DFT results

r²SCAN predicts that hexagonal Li3Mg2Zr2B2 [P-6m2, no. 187] has an atomic volume of 19 Å³ per atom.